Computed values

At the DFT-r2SCAN level, Hf9In2Ga in P4/mmm shows a formation energy from the elements of -0.2 eV/atom.
According to r2SCAN+rVV10, MnBi₂Tl₃Te₆ in C2/m has a formation energy from the elements of -0.4 eV/atom.
At the r2SCAN+rVV10 level, HgIn4Br4 in C2/m shows a formation energy from the elements of -0.6 eV/atom.
At the DFT-r2SCAN level, L21 InNi₂U shows a formation energy from the elements of -0.2 eV/atom.
At the DFT-r2SCAN level, CaScPd2Al4 in Amm2 shows a formation energy from the elements of -0.7 eV/atom.
According to DFT-r2SCAN, V₄GeC₂Sb in P-6m2 has a formation energy from the elements of -0.4 eV/atom.
At the DFT-r2SCAN level, Co₃SmB₂ in P6/mmm shows a formation energy from the elements of -0.4 eV/atom.
At the DFT-r2SCAN level, Ti4NbRu in C2/m shows a formation energy from the elements of -0.2 eV/atom.
At the DFT-r2SCAN level, EuZn2Ge2 in P4/nmm shows a formation energy from the elements of -0.5 eV/atom.
At the DFT-r2SCAN level, Pt₂Ca₃P₃ in Cmcm shows a formation energy from the elements of -1.2 eV/atom.
According to DFT-r2SCAN, SnNbTi₂ in Cmcm has a formation energy from the elements of -0.4 eV/atom.
At the r2SCAN+U level, CrAlGaF₆ in C2 shows a formation energy from the elements of -2.9 eV/atom.
At the DFT-r2SCAN level, Fe₈La₂₁C₁₂Sb₇ in Fm-3m shows a formation energy from the elements of -0.6 eV/atom.
At the DFT-r2SCAN level, Rb2BaOs2O7 in I4/mmm shows a formation energy from the elements of -1.7 eV/atom.
At the DFT-r2SCAN level, IrNi₄Fe₃ in C2/m shows a formation energy from the elements of -0.1 eV/atom.
According to r2SCAN+rVV10, SnCdSbP in I2₁2₁2₁ has a formation energy from the elements of -0.1 eV/atom.
According to DFT-r2SCAN, Pt2Zn in P2/m has a formation energy from the elements of -0.5 eV/atom.
According to r2SCAN+U, Np₃K₅O₁₂ in P-62m has a formation energy from the elements of -2.6 eV/atom.
According to r2SCAN+rVV10, CsHoCdTe3 in Cmcm has a formation energy from the elements of -1.3 eV/atom.
According to r2SCAN+rVV10, InNa₂AsTe₄ in P2/m has a formation energy from the elements of -0.6 eV/atom.
According to DFT-r2SCAN, Al₃GaCa₂ in R-3m has a formation energy from the elements of -0.4 eV/atom.
At the r2SCAN+U level, NpK₃Cl₇ in Cm shows a formation energy from the elements of -2.2 eV/atom.
According to DFT-r2SCAN, La2PtAl6Si4 in R-3m has a formation energy from the elements of -0.6 eV/atom.
At the DFT-r2SCAN level, PdF₄ in P2₁2₁2₁ shows a formation energy from the elements of -1.3 eV/atom.